Calculated properties

Mg-substituted Pbca ZrO2 (antipolar orthorhombic), Mg/(all cations) = 3.12%, compensating O vacancy site fraction = 1.56%, clamped to the polar phase's (111) plane at -1% biaxial strain, in its own lowest orientation, one quasi-random Zr31MgO63 cell / r2SCAN+rVV10 (remark: not checked against measurements) / energy relative to the polar Pca21 film: -13.9 meV per formula unit
B2Ta3 (P4/mbm, no. 127), r2SCAN structure / LAK + Boltzmann transport with a constant mean free path (remark: the same calculation in r2SCAN missed its lab check) / apparent carrier density from the size of the mean Hall coefficient at 295 K: 2.11 ×10²² cm⁻³ / Hall mobility at 295 K per nm of mean free path: 1.92 cm²/(V s)